DFT results

Q: What does GFN1-xTB (tight binding) give for W<sub>4</sub>S<sub>5</sub>Se<sub>3</sub> (Pm) (Pm-type order, 55% pairs of dissimilar atoms)?
A: The E<sub>rel</sub> (reference: Pm ordering, 35% unlike pairs) is -3.162 meV/atom.